DFT results

r2SCAN run on TiSiO4 (space group C2/m) finished: lattice constant a = 9.571 Å, lattice constant b = 3.701 Å, lattice constant c = 7.278 Å, density = 3.879 g/cm³, mean distance to the nearest neighbour = 1.806 Å, β of the conventional cell = 111.6 °